DFT results

| crystal | space group | case | functional | remark | isotropic ⁵⁷Fe hyperfine coupling a [MHz] | axial ⁵⁷Fe hyperfine coupling b (A∥ = a + 2b) [MHz] |
|---|---|---|---|---|---|---|
| wurtzite GaN | P63mc, hexagonal | germanium–iron defect pair (Ge_Ga–Fe_Ga), charge 0, spin 2, about C1 symmetry, nucleus: Fe with 4 N at 2.02 to 2.10 Å, part of the defect and with the most spin | PBEsol on HSE06 geometries | transition-metal guests' couplings missed their lab check; the orbital term is left out, and may be large | -11.2 | 5.01 |